Calculated properties

Crystal & Space group & Theory & E$_{surf}$ [J/m2] \\
\hline
VAl$_{3}$O$_{6}$(11$\bar{1}$) slab & No. 7 & r2SCAN+U & 1.69 \\